Computed values

HSE06 hybrid DFT gives orthorhombic GaYN$_2$ (Pmc2$_1$) a calculated band gap of 2.35 eV.
r2SCAN meta-GGA predicts that a dilute B solute in Ti3NbC2 (R-3m) has a heat of solution of B on C's site of -1.35 eV, a heat of solution of B on C's site at saturation of 0.46 eV and a change of volume by one atom of B on C's site of 2.3 Å³.
r2SCAN meta-GGA predicts that monoclinic Y$_6$Te$_5$S(10$\bar{1}$) surface (C2/m) has an adsorption energy of whole H2 in r2SCAN of -0.17 eV.
r2SCAN meta-GGA gives LaNiAu2 (Cmcm) a magnetic moment of 0.00 μB per atom.
r2SCAN meta-GGA gives triclinic Ru$_8$CrAl$_7$O$_{32}$ (P$\bar{1}$) a bulk modulus of 237 GPa.
HSE06 hybrid DFT gives tetragonal TiPrKO$_4$ (P$\bar{4}$2$_1$m) (remark: 4f levels left out) a calculated least direct gap of 4.26 eV and a calculated band gap with spin-orbit coupling of 4.19 eV.
r2SCAN+U predicts that LiCa3Co16O32 (P1) (remark: the magnetic order is undecided) has a largest atomic moment of 3.01 μB and a magnetisation of 0.02 T.
r2SCAN meta-GGA gives orthorhombic Ga$_2$Rh$_5$As (Pbam) a bulk modulus of 204 GPa.